Calculated properties

Compound  Symmetry  Case  Method  Remark  Result  measured
Au4Ag4Si  I4/mmm  -  r²SCAN+SOC  doubtful: it includes the strain energy of another functional's geometry  formation energy 0.04 eV per atom  -
mercury lead tin telluride (HgPb2Sn2Te5)  R3m, no. 160  -  TM  -  formation energy -0.27 eV per atom  -
Fe2Au3Ge  P63/mmc  on the lattice of Fe2Cu3Ge  rev-vdW-DF2  -  average DOS within approximately ±0.4 eV of the Fermi level 0.683 states/eV per atom; degree of spin polarisation around EF -55.62 %; largest single-site spin moment (m_max) 2.427 μB  -
Sc2Ni2Ge3  Cmcm  -  PBEsol  -  θD from the mean sound velocity 452.6 K  -
rock salt YN  Fm-3m, no. 225  +1.6% biaxial strain in the (110) plane, other dimensions held  GW (G₀W₀@r²SCAN)  -  calculated energy gap 0.82 eV  unstrained YN (Fm-3m): band gap 1.5 eV
magnesium cadmium zinc telluride (Mg2CdZnTe4)  C2, no. 5  -  HSE06  -  calculated density 4.654 g/cm³; ⟨dNN⟩ 2.740 Å; a 9.068 Å; b lattice parameter 25.57 Å; length of lattice vector c 6.406 Å; conventional unit-cell parameter β 134.9 deg  -
MgIn2Se4  P-42m  -  PBEsol  -  bulk modulus K 33 GPa  -
Cd6S2SeTe3  Cm, no. 8  -1% biaxial strain in the (001) plane  evGW0@r²SCAN  -  calculated energy gap 1.26 eV  -